Zr (P63/mmc), slip by 1/3[1-100] on (0001), under 3% tensile strain along the plane's normal, counting the work against that constant stress by RPBE on r2SCAN geometries (remark: not checked against measurements) => γus (normal relaxation only) 267 mJ/m², generalized stacking fault energy (GSFE) at the end of the slip path, relaxed only normal to the fault plane 214 mJ/m²